First-principles data

Formula; System; Functional; Volume per cation site [Å³]; Mean in-plane stress (positive if tensile) [GPa]
barium-doped HfO2 in the polar Pca2_1 phase, Ba on 3.12% of cation sites with compensating V_O on 1.56% of O sites; polar-phase (111) in-plane lattice, ε∥ = +3%, this phase in its lowest-energy epitaxial orientation, single quasirandom Hf31BaO63 supercell; r2SCAN+rVV10; 34.60; 8.5